Computed values

Ni3PbSbS2 (space group R-3m) | r²SCAN | volume: 18 Å³ per atom